{"formula": "monoclinic TiNbN2", "sg": "P2/m, #10", "case": "neutral Vac_Nb (site 1 of 2), supercell size: 24 atoms", "xc": "r²SCAN", "mean radial shift ⟨Δr⟩ of the defect's first neighbours (negative if inward) [Å]": -0.002, "maximum atomic displacement in the host lattice [Å]": 0.203}